{"formula": "Ta₄MoRuC₂N₄", "sg": "Cm, no. 8", "xc": "LAK", "electronic density of states near the Fermi level (within about 0.4 eV) [states/eV per atom]": 0.397}
{"formula": "Mg₅CrNi₂O₈", "sg": "P4/mmm, no. 123", "xc": "DFT-PBEsol", "electronic density of states near the Fermi level (within about 0.4 eV) [states/eV per atom]": 0.214, "spin polarisation near the Fermi level [%]": -40.01, "highest spin moment of any atom [μB]": 2.796}
{"formula": "FePbTeO₆", "sg": "P-31c, no. 163", "xc": "DFT-PBEsol", "electronic density of states near the Fermi level (within about 0.4 eV) [states/eV per atom]": 0.342, "spin polarisation near the Fermi level [%]": -98.22, "highest spin moment of any atom [μB]": 1.648, "energy relative to the P312 ordering [meV atom⁻¹]": -0.561}
{"formula": "TaMoCo₄", "sg": "P-3m1, no. 164", "xc": "rMGGAC", "electronic density of states near the Fermi level (within about 0.4 eV) [states/eV per atom]": 1.059, "spin polarisation near the Fermi level [%]": -25.65, "highest spin moment of any atom [μB]": 1.919}